compound & symmetry & case & theory & remark & result \\
\hline
magnesium cadmium telluride (MgCd$_2$Te$_3$) & Imm2, No. 44 & (010) surface, 6.9 Å film & HSE06@PBE & - & conduction band minimum below the vacuum level 3.5 eV \\
AsIn$_3$P$_2$(010) & Imm2, No. 44 & 12.8 Å film & PET-MAD-S 1.6+D3(BJ) (machine-learned potential) & - & surface energy 0.9 J/m^2 \\
Bi4TeSe5 & R3m & - & GFN1-xTB (tight binding) & doubtful: the cell and its end members may not have kept one structure & mixing energy relative to Bi$_2$Te$_3$ and Bi$_2$Se$_3$ in the R-3m structure -1.041 meV atom⁻¹ \\
TaCoW2 & F-43m & - & DFT-r2SCAN & not the ground state & electronic density of states near the Fermi level (within about 0.4 eV) 0.459 states/eV per atom; spin polarization near E$_F$ 29.93 %; largest local spin magnetic moment μ$_{spin}$ 1.664 Bohr magnetons \\
MoFeAl & I4mm & - & EAM (force field) & - & Voigt–Reuss–Hill shear modulus 36.74 GPa; VRH Young's modulus 98.66 GPa; C$_{11}$ 184.3 GPa; C$_{12}$ 102.1 GPa; C$_{13}$ 101.8 GPa; C$_{33}$ 92.51 GPa \\
yttrium scandium aluminum nitride (YSc$_2$AlN$_4$) & R3m, No. 160 & (11-20) surface, 6.4 Å film & DFT (LDA) & - & IP 3.8 eV \\
O$_4$SiSn & C222$_1$, No. 20 & neutral Si-on-Sn antisite defect, 24-atom cell & HSE06@PBE & - & calculated largest energy gap near the Fermi level 5.169 eV; calculated energy gap between occupied and unoccupied states 5.169 eV \\
Lu$_4$OS$_5$(100) & C2, No. 5 & 19.6 Å film & DFT-PBEsol & - & conduction band minimum below the vacuum level 3.2 eV \\
MoReS$_2$Te$_2$ & Imm2, No. 44 & neutral interstitial Te, 24-atom cell, from the pure elements & DFT-r2SCAN & - & formation energy E$_f$ 4.0 eV \\
GeO$_8$SiSn$_2$ & P2/m, No. 10 & neutral Sn vacancy, 48-atom cell, from the pure elements & PBE+D3(BJ) & doubtful: it includes the strain energy of another functional's geometry & formation energy E$_f$ 10.6 eV \\
CuPt-ordered Ga2PAs & R3m & C substituting for As, 1 in 7 & DFT-PBEsol & - & lattice constant a 3.858 Å; length of lattice vector c 19.00 Å; avg. dopant–NN distance (4 neighbors) 2.008 Å; lattice volume change on a per-atom basis -4.464 % \\
PtSSe & P2$_1$/m, No. 11 & - & PBE+D3(BJ) & - & lattice constant a 4.767 Å; b 3.676 Å; length of lattice vector c 6.361 Å; ρ 9.121 g/cc; average nearest-neighbor distance ⟨d$_{NN}$⟩ 2.434 Å; cell angle beta (conventional cell) 90.25 degrees \\